Simulation summary

| Crystal | Symmetry | System | Theory | Remark | Result |
|---|---|---|---|---|---|
| (001)-oriented NpS<sub>2</sub> surface | P4/nmm, No. 129 | d<sub>slab</sub> = 7.5 Å | DFT (PBEsol) | - | mean distance to the closest neighbouring atom 2.773 Å; height difference between the highest and lowest nuclei in the film 5.561 Å; minimum nearest-neighbour distance 2.725 Å |
| SbFeO2F2 | C2/c | Ge substituting for Sb, 1 in 6 | r2SCAN meta-GGA | - | computed maximum gap around the Fermi energy 1.378 eV; computed E<sub>LUMO</sub> − E<sub>HOMO</sub> 0.000 eV |
| CsYbCl<sub>3</sub> | R-3m, No. 166 | Ba<sub>Cs</sub> defect, site fraction 1/7 | HSE06 hybrid DFT | doubtful: it includes the strain energy of another functional's geometry | energy of substitution 2.16 eV |
| La<sub>6</sub>Ir<sub>2</sub>CoAu | R3, No. 146 | Ag<sub>Ir</sub> defect (next to 1 Au and 6 La), site fraction 1/6 | r2SCAN meta-GGA | - | lattice constant a 7.232 Å; unit-cell parameter c 20.15 Å; ⟨d<sub>NN</sub>⟩ (dopant site, 7-fold coordination) 3.125 Å; lattice volume change on a per-atom basis 0.193 % |